First-principles data

AgNaTe [Pnma, no. 62] by r²SCAN+rVV10 -> enthalpy of formation -0.64 eV per atom